{"formula": "RbInHfO4", "sg": "Pm", "xc": "DFT (r2SCAN)", "ρ_calc [g cm⁻³]": 6.07, "signed distance to the hull of all other phases (positive above) [meV/atom]": 62}
{"formula": "RbNb3Mo2O14(0001)", "sg": "R-3m", "xc": "DFT (r2SCAN)", "remark": "may be polar", "surface energy [J/m^2]": 0.6}
{"formula": "Cu2Ti5O12", "sg": "P21/c", "xc": "r2SCAN+U", "modulus of elasticity in shear [GPa]": 91, "Young's modulus (Y) [GPa]": 238}
{"formula": "K7La5H2O10", "sg": "P-3m1", "xc": "DFT (r2SCAN)", "ΔH_f [eV/atom]": -2.4}